{"formula": "the gas-phase reaction Ti(NMe2)(OH)3 → Ti(OH)3 + NMe2", "xc": "a collision-limit estimate on ωB97M-V//PBE0-D3(BJ)", "remark": "not checked against measurements; unsure, as CCSD(T) disagrees", "log10 of the upper limit to the high-pressure-limit rate constant (s⁻¹) at 200 °C": -11.5, "log10 of the upper limit to the high-pressure-limit rate constant (s⁻¹) at 300 °C": -6.2, "log10 of the upper limit to the high-pressure-limit rate constant (s⁻¹) at 400 °C": -2.4}
{"formula": "freestanding ZrO2 membrane with (010) faces and 6 cation layers, derived from the monoclinic P21/c polymorph", "case": "after in-plane lattice relaxation, areas referred to the as-cut slab, bare surfaces", "xc": "one-shot HSE06 on r2SCAN+rVV10 orbitals and geometries", "remark": "not checked against measurements", "specific surface energy (mean of both faces) [J m-2]": 1.2, "excess energy over the monoclinic bulk crystal (space group P21/c) [meV per cation]": 345.9}
{"formula": "bare (110) face of tungsten", "case": "reaction Hf(NMe2)4 → C8H23HfN4* + H* (by C-H scission; Hf(NMe2)4 = tetrakis(dimethylamido)hafnium) at a full inhibitor layer of trimethoxy(propyl)silane (bound by Si(nPr)(OMe)3 → SiC5H13O2* + CH2O* + ½ H2; 2.0 per nm²), lateral cell area: 1.48 nm²", "xc": "rev-vdW-DF2//r2SCAN+rVV10", "remark": "not checked against measurements; the inhibitors move aside, over an unknown barrier", "reaction energy from the separated reactants to the adsorbed products [eV]": 0.01}
{"formula": "*Ir(CH2CHCH2)(CO)3 + *O → *Ir(CH2CHCH2)(CO)2 + *CO2 on Ir(211)", "xc": "harmonic transition-state theory on optB88-vdW//rev-vdW-DF2", "remark": "the same calculation in rev-vdW-DF2 missed its lab check on barriers; a lower path, on which other bonds change too, may exist; the barrier may be far too high, as the path may not begin at the reactant's lowest pose; only an estimate, as no saddle converged", "log10 of the forward rate constant in s⁻¹ at 200 °C, per site at unit coverages": -5.6, "log10 of the forward rate constant in s⁻¹ at 300 °C, per site at unit coverages": -2.4, "log10 of the forward rate constant in s⁻¹ at 400 °C, per site at unit coverages": -0.1, "log₁₀(k_−1/s⁻¹), reverse step, per site with θ = 1 for each reacting adsorbate, T = 300 °C": -13.2}
{"formula": "gas-phase reaction SnH3(NHtBu) → SnH3 + NHtBu", "xc": "a collision-limit estimate on r2SCAN-D4//PBE0-D3(BJ)", "remark": "not checked against measurements", "log10 of the upper limit to the high-pressure-limit rate constant (s⁻¹) at 200 °C": -9.7, "log10 of the upper limit to the high-pressure-limit rate constant (s⁻¹) at 300 °C": -4.7, "log10 of the upper limit to the high-pressure-limit rate constant (s⁻¹) at 400 °C": -1.3}
{"formula": "methylated a-SiO2 slab modeling SiOCH, bearing 2.8 Si-CH3 groups and 1.4 OH groups per nm²", "case": "H2 adsorbed on a full inhibitor layer of bis(dimethylamino)dimethylsilane (bound by SiMe2(NMe2)2 + H* → SiC4H12N* + C2H7N; 0.7 per nm²), lateral cell area: 1.45 nm²", "xc": "transition-state theory on r2SCAN+rVV10", "remark": "this method missed its lab check on layers' densities and losses; one patch of a glass that a learned potential made; the slab may have a lower form", "log10(ν_des / s⁻¹) for desorption of the intact molecule at 250 °C": 12.5, "log10 of the first-order rate constant for molecular desorption in s⁻¹ at 150 °C": 12.9, "log10 of the first-order rate constant for molecular desorption in s⁻¹ at 250 °C": 12.9, "log10 of the first-order rate constant for molecular desorption in s⁻¹ at 350 °C": 12.8, "log10 of the first-order rate constant for molecular desorption in s⁻¹ at 450 °C": 12.7}
{"formula": "F⁻ formation from gaseous SiF2Br by electron-induced ion-pair dissociation, leaving SiFBr⁺", "xc": "r2SCAN-D4//ωB97X-D3(BJ)", "remark": "not checked against measurements", "reaction threshold energy from thermochemistry at 0 K [eV]": 11.16}
{"formula": "interstitial H near the interface of amorphous Al2O3 on amorphous InGaZnO4", "case": "0.5 Å into the amorphous InGaZnO4 from interface 1, bonded to 1 O at charge +1, bonded to 1 Ga + 1 Zn at charge -1", "xc": "HSE06", "remark": "one site in one model; a metastable level; this method missed its lab check; includes rebonding", "optical (vertical) transition level ε_opt(-1→0) with respect to the valence band maximum of amorphous InGaZnO4 [eV]": 0.19, "E_relax after vertical transition (-1 → 0) [eV]": 1.66, "offset ΔQ of the potential energy minima in the configuration coordinate diagram, 0/-1 [amu^½ Å]": 10.0}
{"formula": "amorphous InGaZnO4 of low density (5.24 g/cm³)", "case": "O atom (bonded to 2 In and 2 Zn; 3.98 Å from the defect) at an O vacancy (charge 0; the missing O was bonded to 1 In, 2 Ga and 1 Zn; nearest metals Zn at 1.7 Å, Ga at 1.8 Å, Ga at 1.9 Å, In at 2.5 Å and Zn at 3.7 Å)", "xc": "r2SCAN", "remark": "not checked against measurements; a learned potential made the glass; with the core hole its sign may differ", "initial-state ΔBE(O 1s) vs. the O mean in the defect-free film [eV]": -0.29, "ΔEB(O 1s, initial state) with respect to the same site in the defect-free cell [eV]": 0.02}
{"formula": "two-HF pathway for Ti–O cleavage in the Ti(OH)3-OTi(OH)3 model of TiO2 in aqueous solution", "case": "pathway with the new ligand coordinating to the metal first, 3 additional explicit waters, preformed etchant complex at 1 mol/L", "xc": "r2SCAN-D4/SMD//B3LYP-D4", "remark": "this method missed its lab check; the metal has fewer neighbors than in many solids, so may react far more easily than its film; the metal may hold too few waters; ωB97M-V's barriers on metals are below measured ones; forms with a further bridge, which can be much lower, were left out", "effective activation Gibbs energy at 25 °C (maximum rise above the lowest preceding minimum, reactants included) [kJ mol⁻¹]": 40.1, "log10 of the pseudo-first-order Eyring rate constant per bond in s⁻¹ at 25 °C and 1 mol/L preassociated etchant": 5.8}
{"formula": "reaction Al(iPr-amd)Cl2* → AlCl2* + iPr-amd* on Al-terminated θ-CuAl2(001)", "case": "iPr-amd: N,N'-diisopropylacetamidinate", "xc": "harmonic transition-state theory on r2SCAN+rVV10//rev-vdW-DF2", "remark": "the same calculation in rev-vdW-DF2 missed its lab check on barriers", "log₁₀ of the forward rate constant kf (s⁻¹) at 200 °C": 0.2, "log₁₀ of the forward rate constant kf (s⁻¹) at 300 °C": 2.7, "log₁₀ of the forward rate constant kf (s⁻¹) at 400 °C": 4.4, "log₁₀(k_−1/s⁻¹), reverse step, per site with θ = 1 for each reacting adsorbate, T = 300 °C": 1.7, "common logarithm of the reaction probability per molecule striking the surface from the gas at 300 °C": -6.4}
{"formula": "gas-phase ligand-exchange reaction Nb(CH3)3Cl2 + Si2H6 → NbH(CH3)2Cl2 + CH3SiH2SiH3", "xc": "ωB97X-D3(BJ)", "ΔS‡(298 K, 1 bar) relative to separated reactants on the singlet surface [J/(mol K)]": -195.4, "ZPE contribution to ΔH‡ relative to the separated reactants on the singlet surface [kJ mol⁻¹]": 18.1}
{"formula": "anatase TiO2 with 1 Ca for Ti and 1 O vacancy in 16 formula units", "case": "lowest arrangement found, stress-free, space group P1, the ideal anatase cell's axes a ≤ b", "xc": "PBEsol", "remark": "not checked against measurements; functionals give different space groups; includes local shifts around the defects", "average polar shift of Ti in the a direction [Å]": 0.001, "mean polar displacement Δ_Ti along b [Å]": 0.010, "average polar shift of Ti in the c direction [Å]": 0.004}
{"formula": "amorphous HfO2 with 6.7×10¹⁴ OH/cm²", "case": "reaction Ru(tmm)(CO)3 → Ru(tmm)(CO)2* + CO (Ru(tmm)(CO)3 = tricarbonyl(trimethylenemethane)ruthenium) at a full inhibitor layer of bis(dimethylamino)dimethylsilane (bound by SiMe2(NMe2)2 + H* → SiC4H12N* + C2H7N; 1.7 per nm²), less one molecule per cell,, lateral cell area 1.19 nm², under 10 Pa of gas", "xc": "transition-state theory on ωB97M-V//r2SCAN+rVV10", "remark": "not checked against measurements; a spectator ligand has slipped on or left its metal; one patch of a glass that a learned potential made; with estimated vibrations", "log10 of the net rate per site in s⁻¹ at 150 °C, for this reaction in the absence of competing ones": -9.5, "log10 of the net rate per site in s⁻¹ at 250 °C, for this reaction in the absence of competing ones": -7.7, "log10 of the net rate per site in s⁻¹ at 350 °C, for this reaction in the absence of competing ones": -6.4}
{"formula": "an As dangling bond (backed by two Ga and one As) near the interface of Al2O3 on As-terminated GaAs(001)", "case": "1.2 Å into the GaAs from interface 1, the upper As-terminated (001) face of GaAs against Al2O3, total charge 0, reaction: As• + H2 → As-H + H", "xc": "HSE06 + transition-state theory with a kT/h prefactor", "remark": "one path at one site in one model; the dangling bond's spin starts on another atom; a route with other bond changes is lower; the released atom ends up bonded, not free; not checked against measurements", "log10 of the zero-point-energy-corrected forward reaction frequency in Hz (s⁻¹) at 125 °C": 4.9, "log10 of the zero-point-energy-corrected forward reaction frequency in Hz (s⁻¹) at 400 °C": 8.4, "log10 of the reverse-reaction rate per second with zero-point vibrational energy correction, 125 °C": 6.6, "log10 of the reverse-reaction rate per second with zero-point vibrational energy correction, 400 °C": 9.4}
{"formula": "silicon-I", "case": "C-H pair (C_Si–H_i), charge 0, C3v symmetry, local vibrational mode: the 3rd highest of 4, 2-fold degenerate", "xc": "PBEsol at r2SCAN's lattice", "harmonic vibrational frequency (64-site supercell, single k-point) [1/cm]": 637}